DFT results

Ca5Zn7Mo6O30 in P1; DFT-HSE06; theoretical least direct gap 3.71 eV; theoretical band gap with spin-orbit coupling 3.71 eV
Mo4TlB4 in Immm; DFT-r2SCAN; formation energy -0.36 eV/atom
Y2Bi4O8Te in Cmmm; r²SCAN+rVV10; shear modulus 34 GPa; Young's modulus 84 GPa
LiSr2IrO6 in Cmc2_1; DFT-r2SCAN; mass that the first step gives off as O2 1.9 %
Ti15Ga5Sn4 in Cmcm; DFT-r2SCAN (remark: the magnetic order is undecided); magnetic moment 0.00 μB/atom
β-NaAlO2; DFT-HSE06; theoretical band gap 5.63 eV
CTAS (Ca3Al3TaSi2O14), H interstitial (H_i); derived from HSE06, and from the study of a defect (r²SCAN, against HSE06's band edges); formation energy of H⁺ at hydrogen's donor level 1.89 eV
LiCa2IBr2ClF in P21/m; r²SCAN+rVV10; volume 27.4 Å³/atom
KCa7GaSn6Te7O42 in P3; DFT-HSE06; theoretical band gap 4.54 eV
CuHg2GaS4 in I-4; DFT-r2SCAN; formation energy -0.46 eV/atom
Bi3Al3W2Se13(0001) surface in P312; r²SCAN+rVV10; ionization potential 6.13 eV
VCrB8(101) surface in Pmmm, spin polarisation off; DFT-r2SCAN; work function 4.99 eV
Ti6VZn3Ga6Al12 in R-3; DFT-r2SCAN (remark: the magnetic order is undecided); magnetic moment 0.07 μB/atom
Ba4HfO6 in R-3c; DFT-r2SCAN; formation energy -3.12 eV/atom
GdAl7Nb8O32(001) surface in Pm; DFT-r2SCAN; surface energy 0.73 J/m2
CrVN2 in P6_3/mmc; DFT-r2SCAN; density 6.27 g/cm³; energy above competing phases 65 meV/atom; cohesive energy 5.48 eV/atom; states at Fermi level 0.09 per eV per atom